| formula | functional | remark | result |
|---|---|---|---|
| cubic BaTe(100)/rhombohedral ScBO<sub>3</sub>(10-14) interface | r²SCAN+rVV10 with HSE06 band edges | - | valence offset (film less substrate) 3.48 eV; conduction offset (film less substrate) -0.792 eV |
| YOI on TiNBr | r²SCAN+rVV10 with HSE06 band edges | this method failed a lab check: barrier for holes | hole barrier from the lower sheet into the upper -0.123 eV |
| TiN(100)/single-layer MoSSe (Se side down) contact | r²SCAN+rVV10 with HSE06 band edges | this method failed a lab check: a barrier's change between two contacts, against spectra | electron barrier 0.267 eV; hole barrier 1.68 eV |
| hexagonal Ru(0001)/MgCu2-type ZrW<sub>2</sub>(111) junction | r²SCAN+rVV10 | - | work of separation 5.96 J/m²; shortest distance across 2.65 Å; contact potential 0.0796 eV |